| crystal | case | functional | remark | result |
|---|---|---|---|---|
| otherwise H-covered 4H-SiC(000-1) with bilayer steps | reaction SiH2Cl* + H* → SiH2* + HCl(g) (elimination from an adsorbed fragment; the group's Cl leaves with the other site's H, and its Si atom bonds to that site) at an atom of a step's edge and the lower terrace's nearest (Si-SiH2Cl and C-H), 2.62 nm² cell | transition-state theory on rev-vdW-DF2//r2SCAN+rVV10 | not checked against measurements | log10[k(1100 °C)/s⁻¹] 3.1; log10[k(1350 °C)/s⁻¹] 4.7; log10[k(1600 °C)/s⁻¹] 5.8 |
| polar orthorhombic (Pca21) Hf0.5Zr0.5O2 with Ce on 25% of the cation sites | zero external stress, random alloy modelled by one Hf12Zr12Ce8O64 SQS | r2SCAN+rVV10 | - | cell length a 5.317 Å; unit-cell parameter b 5.156 Å; lattice constant c 5.178 Å |